compound, system, method, remark, quartet-state electronic energy with respect to the sextet state [eV]
gaseous FeOCl2⁻, "sextet, anion of: dichlorooxoiron", PBE0-D3(BJ)//ωB97X-D3(BJ), "the quartet is spin-contaminated, so the true gap may differ much", 0.39
gaseous FeOF2⁻, "sextet, anion of: difluorooxoiron", ωB97M-V//ωB97X-D3(BJ), "the quartet is spin-contaminated, so the true gap may differ much", 0.30
gaseous MoCl(OH)⁻, "sextet, anion of: chloro(hydroxo)molybdenum", ωB97M-V//ωB97X-D3(BJ), -, 0.23
gaseous Mo(NMe2), name: (dimethylamido)molybdenum, ωB97M-V//ωB97X-D3(BJ), -, 0.45
gaseous MnI(CO)4⁺, "sextet, cation of: tetracarbonyliodomanganese", PBE0-D3(BJ)//ωB97X-D3(BJ), a ground state's spin is unsure, 0.02
gaseous MnH(CO)3⁺, "sextet, cation of: tricarbonylhydridomanganese", ωB97M-V//ωB97X-D3(BJ), a ground state's spin is unsure, 0.17